First-principles data

At the r²SCAN+SOC level, Sc5Ge3 (P63/mcm) ((0001)-plane biaxial strain: +3%, cell clamped out of plane) shows a computed band gap of 0.00 eV. According to DFT-PBEsol, SrSnTi2O6 (R3) has a computed band gap of 1.91 eV. According to GW (G0W0 from r²SCAN), ordered Bi2Te2Se0.5S0.5 (P2/m) (uniaxial strain ε = -1.5% along [010]) has a computed band gap of 0.75 eV. According to DFT (LDA), TaW2ReS8 (Cm) (uniaxial strain ε = -1% along [001]) has a computed band gap of 0.00 eV.